{"formula": "Au3 Ba4 Ge1", "sg": "#25", "xc": "r2SCAN meta-GGA", "permittivity at 633 nm (ε1)": -1.6, "permittivity at 633 nm (ε2)": 11}
{"formula": "C1 Nb2 Se1", "sg": "#194", "xc": "r2SCAN meta-GGA", "permittivity at 633 nm (ε1)": -4.6, "permittivity at 633 nm (ε2)": 21}
{"formula": "Rh1 Sn1 Ti2", "sg": "#123", "xc": "r2SCAN meta-GGA", "permittivity at 633 nm (ε1)": -1.2, "permittivity at 633 nm (ε2)": 19}
{"formula": "Sr3Pt4Sb4", "sg": "Immm", "xc": "r2SCAN+rVV10", "permittivity at 633 nm (ε1)": 0.90, "permittivity at 633 nm (ε2)": 9.4}
{"formula": "CoAs2", "sg": "Pnnm", "xc": "r2SCAN meta-GGA", "permittivity at 633 nm (ε1)": 20, "permittivity at 633 nm (ε2)": 14}
{"formula": "Ag1 Ir1 Zn2", "sg": "#123", "xc": "r2SCAN meta-GGA", "permittivity at 633 nm (ε1)": -2.2, "permittivity at 633 nm (ε2)": 11}
{"formula": "Ag2 Pd1 Y1", "sg": "#63", "xc": "r2SCAN meta-GGA", "permittivity at 633 nm (ε1)": -6.1, "permittivity at 633 nm (ε2)": 12}
{"formula": "Ga1 N1 Sc2 Ti1", "sg": "#123", "xc": "r2SCAN meta-GGA", "permittivity at 633 nm (ε1)": 14, "permittivity at 633 nm (ε2)": 19}
{"formula": "Nb2 Tc3 Zr1", "sg": "#123", "xc": "r2SCAN meta-GGA", "permittivity at 633 nm (ε1)": 22, "permittivity at 633 nm (ε2)": 47}
{"formula": "Se1 Sn1 Te1 Tl2", "sg": "#11", "xc": "r2SCAN+rVV10", "permittivity at 633 nm (ε1)": 22, "permittivity at 633 nm (ε2)": 11}
{"formula": "Sn (tin)", "sg": "#87", "xc": "r2SCAN meta-GGA", "permittivity at 633 nm (ε1)": -38, "permittivity at 633 nm (ε2)": 20}
{"formula": "Cu3Si (tricopper silicide)", "sg": "#223", "xc": "r2SCAN meta-GGA", "permittivity at 633 nm (ε1)": -3.1, "permittivity at 633 nm (ε2)": 42}